Simulation summary

LDA run on RuFeBr6 in R3, rhombohedral, 2D slab, 1-layer-thick film finished: work function φ = 6.0 eV
PBE run on D03 Fe3Co(110) slab, 4.0 Å thick film finished: work function φ = 4.7 eV
PBEsol run on TiPtSi2, (010) thin film, roughly 9 angstroms thick, using the ordered phase's crystallographic axes, outermost silicon atoms replaced by aluminum finished: work function φ = 4.6 eV
PBE run on Cs2CuNbSe4(100) slab in Fddd, orthorhombic, 4.3 Å thick film finished: work function φ = 3.5 eV
r²SCAN+D3(BJ)-ATM run on CuZr2(110) slab in C2/m, monoclinic, 6.0 Å thick film finished: work function φ = 3.4 eV
LDA run on Ti2CTe2 in I4/mmm, tetragonal, 2D slab, 3-layer stack finished: work function φ = 4.8 eV
WC run on iron monoboride, (010) thin film, ≈7-Å-thick layer finished: work function φ = 4.7 eV
PBE+D3(BJ) run on LaIn3(111) slab in Pm-3m, cubic, 13.9 Å thick film finished: work function φ = 3.6 eV
LDA run on WMoVS6 in Cm, monoclinic, 2D slab, 1-layer-thick film finished: work function φ = 6.0 eV
PBEsol run on Zr4AgCu in C2/m, (100) surface, 17.1 Å film finished: work function φ = 3.9 eV
r2SCAN run on AgCuAl, (100) film, about 8 Å thick, with Ir for the outermost Ag finished: work function φ = 4.5 eV
LDA run on titanium disulfide in P-3m1, trigonal, 2D slab, 2-layer stack finished: work function φ = 6.1 eV